Calculated properties

r2SCAN+rVV10 gives cubic La$_3$PI$_3$ in I4$_1$32, no. 214 a states at the Fermi level of 0.59 per eV per atom.

r2SCAN predicts that rhombohedral AuSbAs$_2$ in R3m, no. 160 has a states at the Fermi level of 0.40 per eV per atom.

r2SCAN predicts that tetragonal strontium nickel silicide (SrNiSi$_3$) in I4mm, no. 107 has a states at the Fermi level of 0.31 per eV per atom.

r2SCAN predicts that monoclinic lanthanum tin germanide (La$_8$Sn$_2$Ge) in C2/m, no. 12 has a states at the Fermi level of 1.04 per eV per atom.

r2SCAN predicts that TiPt8 in I4/mmm has a states at the Fermi level of 0.97 per eV per atom.

r2SCAN predicts that Ca2NiSn3 in Cm has a states at the Fermi level of 0.58 per eV per atom.

r2SCAN predicts that La2PdAu3Ga4 in P-4m2 has a states at the Fermi level of 0.49 per eV per atom.

r2SCAN predicts that orthorhombic intermetallic Sc$_6$Pt$_5$Zn in Immm, no. 71 has a states at the Fermi level of 0.57 per eV per atom.

r2SCAN gives monoclinic intermetallic CaLa$_8$Ru$_4$ in C2/m, no. 12 a states at the Fermi level of 0.74 per eV per atom.

r2SCAN predicts that Sr2MnIr3Ge4 in P-4m2 has a states at the Fermi level of 0.56 per eV per atom.

r2SCAN gives ScZr2Al2 in P4/mbm a states at the Fermi level of 1.09 per eV per atom.

r2SCAN gives tetragonal intermetallic CaAu$_8$Ga$_4$ in I4/mmm, no. 139 a states at the Fermi level of 0.32 per eV per atom.

r2SCAN gives rhombohedral magnesium aluminum germanide (Mg$_2$Al$_3$Ge) in R$\bar{3}$m, no. 166 a states at the Fermi level of 0.41 per eV per atom.

r2SCAN+rVV10 gives hexagonal intermetallic BaGaBi in P6$_3$mc, no. 186 a states at the Fermi level of 0.080 per eV per atom.

r2SCAN predicts that Sc2NbRh5 in Pbam has a states at the Fermi level of 0.53 per eV per atom.

r2SCAN predicts that orthorhombic intermetallic Ag$_2$ZnAl in Imm2, no. 44 has a states at the Fermi level of 0.18 per eV per atom.